First-principles data

Crystal	Space group	Case	Functional	Remark	Result
A-La2O3	-	Si_La-H_i complex, charge +2, C1 but nearly Cs symmetry	RPBE at r2SCAN's lattice	may depend on the cell's size and k-points	bond length H-O (at the defect) 0.981 Å; distance H···O (to the nearest acceptor that the defect's H faces) 2.076 Å; mean distance from Si to 4 O neighbours (for the defect's Si) 1.667 Å
HfO2	Pca21	Y_Hf-H_i complex, charge 0, C1 symmetry	PBEsol at r2SCAN's lattice	-	bond length H-O (at the defect) 0.990 Å; distance H···O (to the nearest acceptor that the defect's H faces) 1.898 Å
C-type Y2O3	-	Si_Y-H_i complex, charge +2, C1 symmetry	r2SCAN	-	bond length H-O (at the defect) 0.987 Å; distance H···O (to the nearest acceptor that the defect's H faces) 1.76 Å; mean distance from Si to 4 O neighbours (for the defect's Si) 1.685 Å; net spin moment 0 μB
zircon (ZrSiO4)	-	Y_Zr-H_i complex, charge 0, C1 symmetry	HSE06 at r2SCAN's lattice	the structure may be metastable in r2SCAN	bond length H-O (at the defect) 0.989 Å; distance H···O (to the nearest acceptor that the defect's H faces) 1.896 Å